Computed values

hybrid DFT (HSE06) predicts that the Mg–H complex (Mg_Si–Hᵢ) in 4H-SiC (k-type Si site, M = 2 μB (q = +1), M = 1 μB (q = 0), metastable structure at q = +1) (remark: such values missed their lab check) has a full width at half maximum of the emission band at 0 K for electron capture at charge +1 of 0.32 eV.